At the HSE06 (relaxed in HSE06) + transition-state theory with r2SCAN prefactors level, interstitial H in amorphous In-Ga-Zn oxide (In:Ga:Zn = 1:2:1) (remark: a learned potential made the glass; the activation energy is too high, to judge by measurements) shows a SD over samples of the activation energy for defect diffusion (charge +1, 100–400 °C) of 0.18 eV.

According to HSE06 (relaxed in HSE06) + transition-state theory with r2SCAN prefactors, a-In-Ga-Zn-O (In:Ga:Zn = 1:4:1) containing an H_i defect (remark: a learned potential made the glass; the activation energy is too high, to judge by measurements) has a SD over samples of the activation energy for defect diffusion (charge +1, 100–400 °C) of 0.15 eV.

At the r2SCAN + transition-state theory level, oxygen vacancy in amorphous In–Ga–Zn–O (In:Ga:Zn = 2:1:3) (remark: a learned potential made the glass; not checked against measurements) shows a SD over samples of the activation energy for defect diffusion (charge +2, 100–400 °C) of 0.32 eV.

According to HISS + transition-state theory with r2SCAN prefactors, oxygen vacancy in amorphous In–Zn–O (In:Zn = 1:5) (remark: a learned potential made the glass; not checked against measurements) has a SD over samples of the activation energy for defect diffusion (charge +2, 100–400 °C) of 0.23 eV.

According to HISS + transition-state theory with r2SCAN prefactors, a-In$_2$O$_3$ containing one V_O (remark: a learned potential made the glass; not checked against measurements) has a SD over samples of the activation energy for defect diffusion (charge +2, 100–400 °C) of 0.24 eV.

At the HISS + transition-state theory with r2SCAN prefactors level, oxygen vacancy in amorphous In–Zn–O (In:Zn = 2:1) (remark: a learned potential made the glass; not checked against measurements) shows a SD over samples of the activation energy for defect diffusion (charge +2, 100–400 °C) of 0.21 eV.

According to HISS + transition-state theory with r2SCAN prefactors, O vacancy in a-InGaZnO$_4$ (quench rate 270 K/ps) (remark: a learned potential made the glass; not checked against measurements) has a SD over samples of the activation energy for defect diffusion (charge +2, 100–400 °C) of 0.40 eV.

At the HSE06 (relaxed in HSE06) + transition-state theory with r2SCAN prefactors level, oxygen vacancy in amorphous In–Zn–O (In:Zn = 5:1) (remark: a learned potential made the glass; not checked against measurements) shows a SD over samples of the activation energy for defect diffusion (charge +2, 100–400 °C) of 0.18 eV.